{"formula": "AuIn2Na", "sg": "Cmcm", "case": "(001)-oriented surface, top layer a half-occupied layer of NaAu, then In", "xc": "r2SCAN meta-GGA", "work function [eV]": 3.4}
{"formula": "Chevrel phase Mo6Se8Tm", "case": "(11-20)-oriented surface, top layer Se, then Se and Mo", "xc": "r2SCAN meta-GGA", "work function [eV]": 5.2}